MgZn7Se8 [F-43m], nickel replacing magnesium, ordered phase of the alloy
functional: DD-RSH-CAM
distance from the Ni atom to its nearest neighbour, Se (charge 0): 2.46 Å
displacement of the Ni atom from the lattice site (charge 0): 0.08 Å